Simulation summary

La2Ni2In (space group P4/mbm) | r²SCAN | unscreened free-carrier plasma energy ħω_p: 3.61 eV | minimum unscreened ħω_p over polarizations: 3.35 eV | lowest bulk plasmon energy: 12.28 eV | plasmonic FOM (−Re ε/Im ε) at 633 nm: 0.14 | fraction of incident sunlight absorbed by an opaque specimen: 39 % | daylight transmittance of a 10 nm film: 24 %
Sr₂Ni₃PtSn₄ (space group P-4m2) | r²SCAN | unscreened free-carrier plasma energy ħω_p: 4.50 eV | minimum unscreened ħω_p over polarizations: 3.19 eV | lowest bulk plasmon energy: 12.86 eV | plasmonic FOM (−Re ε/Im ε) at 633 nm: 0.54 | fraction of incident sunlight absorbed by an opaque specimen: 38 % | daylight transmittance of a 10 nm film: 40 %
HfTaNb₆ (space group Amm2) | r²SCAN | unscreened free-carrier plasma energy ħω_p: 5.99 eV | minimum unscreened ħω_p over polarizations: 5.59 eV | lowest bulk plasmon energy: 10.74 eV | plasmonic FOM (−Re ε/Im ε) at 633 nm: 0.52 | fraction of incident sunlight absorbed by an opaque specimen: 31 % | daylight transmittance of a 10 nm film: 30 %
Ho4Rh7Ge6 (space group Im-3m) | r²SCAN | unscreened free-carrier plasma energy ħω_p: 2.84 eV | lowest bulk plasmon energy: 17.01 eV | fraction of incident sunlight absorbed by an opaque specimen: 47 % | daylight transmittance of a 10 nm film: 19 % | mean ε2 over 800–2500 nm (interband only, no Drude term): 24